DFT results

crystal & symmetry & case & theory & result \\
\hline
TaCu5 & P6322, No. 182 & - & PET-MAD-S 1.6 (machine-learned potential) & min. optical phonon freq. at Γ (imag. as negative) 52.54 cm-1 \\
Ag2HfMoO6 & R-3 & - & PET-OMAD-S (machine-learned potential) & min. optical phonon freq. at Γ (imag. as negative) 45.90 cm-1 \\
ordered Sb2S1.5Se0.5Te & - & nanosheet, uniaxially strained by +4% along a shortest lattice vector, transverse dimensions unchanged & PET-OMat-S (machine-learned potential) & min. optical phonon freq. at Γ (imag. as negative) -57.79 cm-1 \\
WTeO6 & P4mm, No. 99 & - & DFT (PBE) & min. optical phonon freq. at Γ (imag. as negative) -108.6 cm-1 \\
L12 Au3Cu & - & under uniaxial strain of +1% in the [001] direction & EAM (force field) & min. optical phonon freq. at Γ (imag. as negative) 81.16 cm-1 \\
NbFeP & F-43m, No. 216 & - & DFT (PBEsol) & min. optical phonon freq. at Γ (imag. as negative) 296.8 cm-1; refractive index difference ne − no 0.000 \\
SnPbSi6 & P-42m, No. 111 & in the unit cell of SnGeSi6 & DFT (PBE) & min. optical phonon freq. at Γ (imag. as negative) 44.74 cm-1 \\
GaP & - & (110)-plane biaxial strain: -1% & GFN1-xTB (tight binding) & min. optical phonon freq. at Γ (imag. as negative) 303.1 cm-1 \\
4H-Ge & P63/mmc & +2.4% biaxial strain in the (0001) plane & DFT (PBE) & min. optical phonon freq. at Γ (imag. as negative) 45.08 cm-1 \\
LuIn3 & Pm-3m & - & DFT (PBEsol) & min. optical phonon freq. at Γ (imag. as negative) 89.53 cm-1 \\
InBN2 & P3m1, No. 156 & - & PET-OMat-S (machine-learned potential) & min. optical phonon freq. at Γ (imag. as negative) -105.2 cm-1 \\
TaF5 & I4/m & - & r²SCAN+D3(BJ) & min. optical phonon freq. at Γ (imag. as negative) -95.23 cm-1; average ε∞ 2.331; n∞ (orientational average) 1.527; refractive index difference ne − no -0.023 \\
Ga2AlAs2Sb & P3m1 & - & DFT (PBEsol) & min. optical phonon freq. at Γ (imag. as negative) 42.92 cm-1 \\
InAl2 & I4/mmm, No. 139 & at a pressure of 4 GPa & PET-OMat-S (machine-learned potential) & min. optical phonon freq. at Γ (imag. as negative) 44.24 cm-1 \\
half-Heusler YPtBi & - & under uniaxial strain of +1.6% in the [001] direction & PW91 & min. optical phonon freq. at Γ (imag. as negative) 104.8 cm-1 \\
GeSn2N4 & Pm & - & PET-OMat-S (machine-learned potential) & min. optical phonon freq. at Γ (imag. as negative) -138.4 cm-1 \\